Simulation summary

Q: What does r2SCAN give for InSiTe3 (space group No. 162)?
A: The hole Fröhlich mass is 0.43 m_0 and the m_e* (Fröhlich model) is 0.28 m_0.

Q: What does r2SCAN give for ZnSnAsP (space group No. 24)?
A: The hole Fröhlich mass is 0.44 m_0 and the m_e* (Fröhlich model) is 0.060 m_0.

Task: estimate the r2SCAN result for zircon-type lanthanum orthovanadate.
Answer: hole Fröhlich mass 2.4 m_0 and m_e* (Fröhlich model) 1.3 m_0

Q: What does r2SCAN give for lithium aluminum molybdate (space group No. 2)?
A: The hole Fröhlich mass is 11 m_0 and the m_e* (Fröhlich model) is 8.0 m_0.